Calculated properties

crystal & space group & functional & remark & ΔE$_{mix}$ vs. P2/m NaLaCd$_4$P$_4$ and P2/m NaLaZn$_4$P$_4$ [meV/atom] \\
\hline
NaLaZnCd$_3$P$_4$ & Pm & LDA & doubtful: it includes the strain energy of another functional's geometry & 16.95 \\